BaNi2Si2 (Cmcm) by r²SCAN → unscreened Drude plasma energy 3.21 eV, minimum unscreened ħω_p over polarizations 2.92 eV, first (lowest) plasmon energy 11.52 eV, LSPR quality factor −ε′/ε″ (λ = 633 nm) 0.12, solar energy absorption of an opaque layer 51 %, light transmittance τ_v of a 10 nm layer 36 %
orthorhombic RbLiAc2S4 (Cmcm) by HSE06 → calculated minimum vertical gap between the valence and conduction bands 3.11 eV, calculated band gap including spin-orbit coupling 3.08 eV, calculated E_g^dir (with SOC) 3.11 eV
orthorhombic MgAl2O4 (Pnma) by r²SCAN → calculated minimum vertical gap between the valence and conduction bands 4.89 eV
hexagonal BaZnSn (P-6m2) by r²SCAN → number of electrons in occupied 5p states per Ba atom 6.0, normalized first moment of the occupied Ba 5p projected density of states about E_F -14.02 eV, number of electrons in occupied 3d states per Zn atom 10, normalized first moment of the occupied Zn 3d projected density of states about E_F -7.45 eV, number of electrons in occupied 5s states per Sn atom 1.7, normalized first moment of the occupied Sn 5s projected density of states about E_F -7.18 eV
PbCl2-type ThO2 by r²SCAN → m_h* along c 1.3 m₀, hole mass along the b-axis 1.7 m₀, hole effective mass along [100] 3.3 m₀
La2GeBi (Cmcm) by r²SCAN+rVV10 → unscreened Drude plasma energy 2.25 eV, minimum unscreened ħω_p over polarizations 1.79 eV, first (lowest) plasmon energy 12.93 eV, solar energy absorption of an opaque layer 57 %, light transmittance τ_v of a 10 nm layer 33 %, hyperbolic bandwidth 0.00 eV
K3Ac2CdO6 (C2/m) by r²SCAN → volume per atom 18.5 Å3/atom
orthorhombic ZrAu2Zn2 (Cmcm) by r²SCAN → maximum ρλ over the transport axes 31.3 ×10⁻¹⁶ Ω m²
hexagonal Zn2Mo3O8 (P63mc) by HSE06 → calculated band-gap energy 2.92 eV [experimental value: band gap 1.9 eV]
cubic (H3O)SbF6 (I213) by r²SCAN with spin–orbit coupling → spin-orbit-induced spin splitting in the valence band 0.00 meV, magnitude of the conduction-band spin splitting 0.00 meV
Sc2W4Si5 (Ibam) by r²SCAN → formation energy -0.50 eV/atom
orthorhombic CsK2Sn2Cl7 (Imm2) by r²SCAN+rVV10 → electron effective mass 0.55 m₀